Formula	Symmetry	Case	Functional	Average distance from each atom to its closest neighbor [Å]	Thickness t measured between outermost atomic centres [Å]	Average spacing between neighboring layers [Å]
AsP	#11	ultrathin sheet, 2L	r2SCAN+D3(BJ)	2.320	6.112	4.670